Simulation summary

We ran HSE06 on Ti on the Hf site in monoclinic HfO<sub>2</sub> (P2<sub>1</sub>/c, No. 14) (charge +1, spin 1/2, about C1 symmetry, nucleus: Hf with 7 O at 2.03 to 2.27 Å, 2.27 Å from the atom with the most spin) (remark: hardly checked against measurements for such a metal; the isotropic part lacks core polarization) and found that its A<sub>iso</sub>(¹⁷⁷Hf) is -12.4 MHz and its ¹⁷⁷Hf dipolar HFC A<sub>dip</sub> (A∥ = A<sub>iso</sub> + 2A_dip) is -0.60 MHz.